## Mg2Au3Ga (space group P-3m1, No. 164)
r2SCAN meta-GGA results
per-atom electron population of the occupied Au(5d) states: 9.8
band center ε_5d − EF of occupied Au states: -5.20 eV
per-atom electron population of the occupied Ga(4s) states: 1.5
band center ε_4s − EF of occupied Ga states: -6.58 eV
per-atom electron population of the occupied Ga(4p) states: 2.8
band center ε_4p − EF of occupied Ga states: -3.95 eV

## Y2MgCo9 (space group R3m, No. 160)
r2SCAN meta-GGA results
per-atom electron population of the occupied Y(4d) states: 2.5
band center ε_4d − EF of occupied Y states: -2.70 eV
per-atom electron population of the occupied Co(3d) states: 7.8
band center ε_3d − EF of occupied Co states: -2.70 eV

## TlAuZrTe3 (space group P2_1/m, No. 11)
r²SCAN+rVV10 results
per-atom electron population of the occupied Tl(6s) states: 1.9
Tl 6s-band center vs. VBM (occupied states): -5.40 eV
per-atom electron population of the occupied Tl(6p) states: 1.1
per-atom electron population of the occupied Au(5d) states: 9.7
Au 5d-band center vs. VBM (occupied states): -4.73 eV
per-atom electron population of the occupied Zr(4d) states: 2.9

## Pb3TiO5 (space group P21)
r2SCAN meta-GGA results
per-atom electron population of the occupied Pb(6s) states: 1.7
Pb 6s-band center vs. VBM (occupied states): -5.72 eV
per-atom electron population of the occupied Pb(6p) states: 1.1
Pb 6p-band center vs. VBM (occupied states): -2.72 eV
per-atom electron population of the occupied Ti(3d) states: 2.1
Ti 3d-band center vs. VBM (occupied states): -2.90 eV